Q: What does r²SCAN give for SbScTe$_3$ (space group R3m)?
A: The V/N is 32.2 Å^3/atom.

Q: What does r²SCAN give for the dolomite-type barium titanium borate (10-14) surface (space group R-3)?
A: The VBM depth below vacuum is 6.17 eV.

Q: What does r²SCAN give for the O$_{13}$Sr$_2$Ti$_6$ (201) surface (space group C2/m) (remark: may be polar)?
A: The surface energy γ is 0.99 J/m².

Q: What does r²SCAN give for D019 Ti3Ga (space group P63/mmc)?
A: The ΔE$_f$ is -0.35 eV per atom.

Q: What does r2SCAN+DMFT at 600 K with a fixed double counting, paramagnetic give for FeSc$_2$ (space group P-1)?
A: The DMFT gap in the paramagnetic phase is 0.0 eV, the m*/m$_{band}$ (DMFT) is 1.30, the linear specific-heat coefficient γ (DMFT, per f.u.) is 8.4 mJ/(mol K²), the maximum instantaneous local moment along a single axis (DMFT) is 1.84 μ_B and the largest long-lived local moment of the paramagnet along a single axis from dynamical mean-field theory is 0.40 μ_B.

Q: What does G0W0 with the Wannier-Mott model (from r2SCAN) give for ordered ZnSe$_{0.5}$S$_{0.5}$ (space group P-4m2) (remark: with the binding by the Wannier-Mott model)?
A: The calculated G0W0+BSE optical gap is 2.96 eV and the lowest direct exciton energy (G0W0+BSE) is 2.96 eV.

Q: What does r²SCAN give for F$_6$VZr (space group Fm-3m)?
A: The net magnetization is 0.00 μ_B/atom.

Q: What does r²SCAN give for the Ba$_3$Gd$_2$O$_7$ (103) surface (space group I4/mmm)?
A: The surface energy γ is 0.64 J/m².